Computed values

Y2TiHf3Ir6 in Immm
functional: MACE-MPA-0 (machine-learned potential)
GH: 36.69 GPa
polycrystalline Young's modulus (Hill): 102.2 GPa
Voigt-Reuss-Hill Poisson ratio ν_VRH: 0.392
longitudinal sound speed in the polycrystalline material: 3.755 km/s
polycrystalline transverse sound velocity: 1.580 km/s
θD^el: 202.9 K

InCu3AuAg in P-3m1, trigonal, P-3m1 order with 100% unlike pairs
functional: PET-OMat-S (machine-learned potential)
GH: 19.13 GPa
polycrystalline Young's modulus (Hill): 54.28 GPa
highest zone-center phonon frequency of the computed cell: 174.4 cm-1
energy relative to the P3m1 ordering: 0.888 meV per atom
Voigt-Reuss-Hill Poisson ratio ν_VRH: 0.419
longitudinal sound speed in the polycrystalline material: 3.533 km/s

ScZn2LiO4 in I-42m, tetragonal, on the lattice of LiZn2GaO4
functional: GGA-PBEsol
GH: 28.20 GPa
polycrystalline Young's modulus (Hill): 79.04 GPa
elastic constant C11: 150.6 GPa
elastic constant C12: 126.4 GPa
elastic constant C13: 125.9 GPa

In2AsBi in I-42d, tetragonal
functional: SevenNet-0 (machine-learned potential)
GH: 10.15 GPa
polycrystalline Young's modulus (Hill): 27.80 GPa
elastic constant C11: 47.49 GPa
elastic constant C12: 31.96 GPa
elastic constant C13: 29.10 GPa
elastic constant C33: 43.97 GPa

Al3Ga2InP6 in R3, rhombohedral, on the lattice of InGa2Al3As6
functional: PET-MAD-S 1.6+D3(BJ) (machine-learned potential)
GH: 42.07 GPa
polycrystalline Young's modulus (Hill): 98.99 GPa
elastic constant C11: 113.5 GPa
elastic constant C12: 27.68 GPa
elastic constant C13: 13.13 GPa
elastic constant C33: 124.3 GPa

Cu2MoTaTi2 in P4mm, tetragonal
functional: PET-OMat-S (machine-learned potential)
GH: 55.35 GPa
polycrystalline Young's modulus (Hill): 148.1 GPa
elastic constant C11: 232.7 GPa
elastic constant C12: 129.2 GPa
elastic constant C13: 99.93 GPa
elastic constant C33: 251.1 GPa

SnGaZnAs3 in Imm2, orthorhombic
functional: r²SCAN
GH: 37.73 GPa
polycrystalline Young's modulus (Hill): 94.69 GPa
Voigt-Reuss-Hill Poisson ratio ν_VRH: 0.255
longitudinal sound speed in the polycrystalline material: 4.609 km/s
polycrystalline transverse sound velocity: 2.643 km/s

InAg7 in Pmmm, orthorhombic, on the lattice of Ag7Al
functional: PET-OMAD-S (machine-learned potential)
GH: 42.06 GPa
polycrystalline Young's modulus (Hill): 114.2 GPa
Voigt-Reuss-Hill Poisson ratio ν_VRH: 0.357
longitudinal sound speed in the polycrystalline material: 4.150 km/s
polycrystalline transverse sound velocity: 1.957 km/s
θD^el: 257.9 K